LAK on r²SCAN geometries run on underdense amorphous InGaZnO4 of density 5.24 g/cm³, O atom (bonded to 1 In, 1 Ga and 2 Zn at 1.94 to 2.17 Å), quenched, defect-free, sample ID 2 (remark: such values missed their lab check; a learned potential made the glass) finished: quadrupole coupling C_Q of ¹⁷O = 1.55 MHz